Calculated properties

anti-NiAs-type RhB by PBEsol+SOC -> density of states within about 0.2 eV of the Fermi level 0.135 states/eV per atom
NbS (space group P6̄m2), -2% isotropic strain within the (101̄0) plane by GGA-PBEsol -> density of states within about 0.2 eV of the Fermi level 0.569 states/eV per atom, mean Fermi velocity 5.957 10⁵ m/s, energy relative to the unstrained cell 14.74 meV/atom, mean in-plane stress, positive in tension -7.786 GPa
anti-NiAs-type NbN, uniaxial strain ∥ [11̄00]: -0.75% by HISS -> density of states within about 0.2 eV of the Fermi level 0.111 states/eV per atom, energy relative to the unstrained cell 1.168 meV/atom, uniaxial stress, positive in tension -4.788 GPa
Sr₂SiAl₇ (space group P4̄m2) by LDA -> density of states within about 0.2 eV of the Fermi level 0.306 states/eV per atom
Ba₂Sr₃Pd (space group Immm) by r2SCAN+SOC -> density of states within about 0.2 eV of the Fermi level 0.898 states/eV per atom
Cu₂Si (space group Immm) by GGA-PBEsol -> density of states within about 0.2 eV of the Fermi level 0.261 states/eV per atom, mean Fermi velocity 8.707 10⁵ m/s, shear modulus (Hill average) 51.55 GPa, Young's modulus (Hill average) 139.1 GPa, Drude plasma energy (mean over directions) 7.438 eV, resistivity times mean free path, ρλ (mean over directions) 8.754 10⁻¹⁶ Ω m²
CaVO₂H (space group P4/mmm) by r²SCAN (remark: not the ground state; doubtful) -> density of states within about 0.2 eV of the Fermi level 0.391 states/eV per atom
Nb₄AsP₃ (space group Pmm2), -1.5% isotropic strain within the (001) plane by r²SCAN -> density of states within about 0.2 eV of the Fermi level 0.141 states/eV per atom, energy relative to the unstrained cell 8.693 meV/atom, mean in-plane stress, positive in tension -5.646 GPa
Ti₆NiAs₂ (space group P6̄2m) by HSE -> density of states within about 0.2 eV of the Fermi level 0.548 states/eV per atom
NbV₂CN₂ (space group Amm2), using the NbMo₂CN₂ cell parameters by LDA -> density of states within about 0.2 eV of the Fermi level 0.645 states/eV per atom
BaAuIn₂Ge (space group I4mm) by OFR2 -> density of states within about 0.2 eV of the Fermi level 0.323 states/eV per atom
Hf₂TiRh (space group P4/mmm), using the Hf₂ZrRh cell parameters by LDA -> density of states within about 0.2 eV of the Fermi level 1.240 states/eV per atom